Within SevenNet-l3i5 (machine-learned potential), In3 Ni3 Rh3 Sc2 Y1 in Imm2 is found to have a polycrystalline shear modulus in the Voigt-Reuss-Hill approximation of 32.20 GPa, a Young's modulus (Voigt–Reuss–Hill average) of 88.77 GPa, a maximum zone-centre vibrational frequency of the computational cell of 199.9 1/cm, a Hill-averaged Poisson ratio of 0.379, a longitudinal sound speed in the polycrystalline material of 4.462 km/s and a speed of sound (shear waves, polycrystal) of 1.973 km/s.

Sb2 V1 in I4/mcm was studied in HSE06, where its density of states within about 0.2 eV of the Fermi energy equals 0.447 states/eV per atom.